Simulation summary

beta-silicon nitride, Ta_Si defect, net charge +1 e by DFT-r2SCAN → mean QTAIM charge q(N) of 4 atoms 1.9 Å from the centre of the defect -2.00 e, Bader partial charge q on one nitrogen atom lying 2.9 Å from the defect center -2.30 e, mean QTAIM charge q(Si) of 3 atoms 3.0 Å from the centre of the defect 3.09 e, mean QTAIM charge q(Si) of 2 atoms 3.1 Å from the centre of the defect 3.08 e, mean QTAIM charge q(Si) of 3 atoms 3.2 Å from the centre of the defect 3.08 e, Bader partial charge q on one nitrogen atom lying 3.2 Å from the defect center -2.31 e